DFT results

MgYAlPb2 (space group No. 156) by GGA-PBEsol → E_f -0.18 eV per atom
ordered AlAs0.4Sb0.6 (space group No. 119), -1% equibiaxial strain in (001) by GGA-PBEsol → cell volume per atom 26.4 Å³ per atom
Cs3BrI2 (space group P-3m1) by GGA-PBEsol → lowest zone-center optical phonon frequency (negative if imaginary) 33.76 cm⁻¹, average ε∞ 2.813, polarization-averaged long-wavelength refractive index 1.677, signed birefringence (nε − nω) 0.000
Cs2ZnCl2Br2 (space group I4/mmm) by LDA → stiffness matrix element C33 46.53 GPa, stiffness matrix element C44 2.27 GPa, isotropic Poisson ratio (VRH) 0.362, speed of sound (longitudinal, polycrystalline) 2.806 km/s, speed of sound (shear waves, polycrystal) 1.305 km/s, Debye temperature from elastic constants 141.0 K
Al2Se3 (space group No. 9), +1% equibiaxial strain in (001) by r²SCAN → cell parameter a 11.94 Å, length of lattice vector b 6.844 Å, length of lattice vector c 7.389 Å, crystal density 3.749 g/cm^3, mean nearest-neighbor separation 2.363 Å, distance from aluminum to the closest atom in its first coordination shell 2.317 Å [measured: unstrained Al2Se3 (monoclinic, Cc): density 3.91 g/cm³]
LiZrRuSb (space group No. 216) by LDA → E_f -0.67 eV per atom
CaLa2AuAl3Ge2 (space group Amm2) by GGA-PBEsol → cell volume per atom 21.8 Å³ per atom
LaRu2SiAs (space group I4mm), +1% biaxial strain in the (001) plane, other dimensions held by PET-MAD-S 1.6 (machine-learned potential) (remark: without LO-TO splitting) → ω_max(Γ) 316 cm⁻¹
LaNiSb (space group No. 216) by HSEsol → computed energy gap 0.67 eV
WCrN (space group No. 129) by HSE06 → electronic DOS in a window of about ±0.2 eV centered on the Fermi energy 0.322 states/eV per atom, isotropic shear modulus μ (Hill approximation) 177.1 GPa, VRH Young's modulus 456.9 GPa, stiffness matrix element C11 659.5 GPa, stiffness matrix element C12 345.9 GPa, stiffness matrix element C13 169.1 GPa
Ag2ZnSnTe4 (space group I-4) by GW (G0W0 from HSE06) → computed energy gap 0.98 eV
Hf4NiGa (space group No. 97) by GGA-PBEsol → cell volume per atom 18.2 Å³ per atom
Cu3In4 (space group No. 166) by MACE-MPA-0 (machine-learned potential) (remark: without LO-TO splitting) → ω_max(Γ) 133 cm⁻¹
Al3AsSb2 (space group P3m1), -1.6% biaxial strain in the (0001) plane by MS0 → cell volume per atom 26.8 Å³ per atom
hexagonal Gd2O2S by MACE-MPA-0 (machine-learned potential) (remark: without LO-TO splitting) → ω_max(Γ) 411 cm⁻¹
RbSrCO3F (space group No. 187), lattice fixed to that of KSrCO3F by r²SCAN (remark: doubtful) → hole effective mass mh* harmonically averaged over directions 1.933 m0
Ti4RuCu3 (space group P4mm) by MACE-MPA-0 (machine-learned potential) → lowest zone-center optical phonon frequency (negative if imaginary) 56.26 cm⁻¹
Ti3MoSi2 (space group P-3m1) by revTPSS → computed energy gap 0.00 eV
ClF (space group No. 14) by HSE06+D3 → computed energy gap 4.38 eV
Cu3NbSe3Te (space group No. 160) by mBJ → conduction-band effective mass 1.13 m0
Cu4Si (space group No. 87), +2.25% strain along [001], no Poisson relaxation by r2SCAN+rVV10 → electronic DOS in a window of about ±0.2 eV centered on the Fermi energy 0.253 states/eV per atom, E_strained − E_unstrained 3.783 meV per atom, uniaxial tensile stress (negative in compression) 4.653 GPa
L12 NbCo3 (space group No. 221) by WC → electronic DOS in a window of about ±0.2 eV centered on the Fermi energy 0.966 states/eV per atom, Fermi velocity averaged over the Fermi surface 2.678 10⁵ m/s
Sc7Ti (space group No. 187) by LDA → electronic DOS in a window of about ±0.4 eV centered on the Fermi energy 1.597 states/eV per atom, enthalpy of mixing ΔH_mix with respect to pure P63/mmc titanium and P63/mmc scandium 39.14 meV per atom
H (space group P63/mmc), at 2 GPa by HSE06+D3 (remark: doubtful: two programs disagree under rVV10) → computed direct gap Eg,dir 9.324 eV [measured: H2 (solid, P63/mmc) at ambient pressure: band gap 15.0 eV (solid molecular hydrogen)]